Computed values

At the OFR2 level, Y5S7 (space group C2/m) shows a density of states within about 0.4 eV of the Fermi level of 0.172 states/eV per atom.
At the hybrid DFT (HSE06) level, a Co-on-Ni substitution (CoNi) (site 4 of 4) in Pt2Ni12Si7 (space group P-6) (dopant: Co, 8.33%) (remark: doubtful: the cell isn't fully relaxed) shows a density of states within about 0.4 eV of the Fermi level of 0.202 states/eV per atom, a spin polarisation near the Fermi level of -6.07 %, a net spin moment of the cell of 1.746 μB and a largest spin moment on one atom of 1.876 μB.
At the r2SCAN+D3(BJ) level, Ta2WS5Se (space group Cm) shows a density of states within about 0.4 eV of the Fermi level of 0.521 states/eV per atom.
At the HISS level, CaCoPdGe2 (space group I-4m2) shows a density of states within about 0.4 eV of the Fermi level of 0.315 states/eV per atom, a spin polarisation near the Fermi level of 5.06 % and a largest spin moment on one atom of 1.896 μB.
At the r2SCAN+rVV10 level, Ag substituting for Mg in MgY4AuZn2 (space group R-3m) (1 in 4) shows a density of states within about 0.4 eV of the Fermi level of 0.690 states/eV per atom.
At the DFT-LDA level, a Mn-on-Rh substitution (MnRh) in B2 RhIn (1 out of 16) shows a density of states within about 0.4 eV of the Fermi level of 0.467 states/eV per atom.
According to hybrid DFT (HSE06), a P-on-N substitution (PN) (site 2 of 3) in ScHf5N5 (space group P-1) (1 out of 15) has a density of states within about 0.4 eV of the Fermi level of 0.264 states/eV per atom.
At the hybrid DFT (HSE06) level, Mg8Rh2Au (space group C2/m) shows a density of states within about 0.4 eV of the Fermi level of 0.288 states/eV per atom.
According to hybrid DFT (HSE06), the neutral Al self-interstitial (Al_i) in Hf2AlN (space group R-3m) (supercell of 28 atoms) has a density of states within about 0.4 eV of the Fermi level of 0.344 states/eV per atom.
At the hybrid DFT (HSE06) level, Pt4Ni3Al2 (space group C2/m) shows a density of states within about 0.4 eV of the Fermi level of 0.585 states/eV per atom.
According to DFT-LDA, B2 IrAl has a density of states within about 0.4 eV of the Fermi level of 0.373 states/eV per atom.
According to DFT (PBEsol), neutral O at an interstitial site (O_i) in Rh9Co2Zn (space group P4/mmm) (supercell of 48 atoms) has a density of states within about 0.4 eV of the Fermi level of 1.250 states/eV per atom, a spin polarisation near the Fermi level of -3.82 % and a largest spin moment on one atom of 1.849 μB.
According to DFT (PBEsol), Ca2IrSn8 (space group P4/mmm) has a density of states within about 0.4 eV of the Fermi level of 0.397 states/eV per atom.
According to r2SCAN+SOC, Na substituting for Ba in cubic perovskite BaMoO3 (space group Pm-3m) (7.14% Na) has a density of states within about 0.4 eV of the Fermi level of 0.393 states/eV per atom.
According to vdW-DF2, a Ru-on-Fe substitution (RuFe) in YFe2Ge2 (space group I4/mmm) (1 out of 10) has a density of states within about 0.4 eV of the Fermi level of 0.961 states/eV per atom, a spin polarisation near the Fermi level of -24.38 %, a net spin moment of the cell of 3.308 μB and a largest spin moment on one atom of 0.551 μB.
According to BEEF-vdW, La2Ir3CuP4 (space group C222) has a density of states within about 0.4 eV of the Fermi level of 0.446 states/eV per atom.